Ge$_6$SnC [Cm]; PBE+D3 (remark: doubtful: it includes the strain energy of another functional's geometry); energy of mixing from Ge3Sn and Ge3C in the P3m1 structure 15.8 meV/atom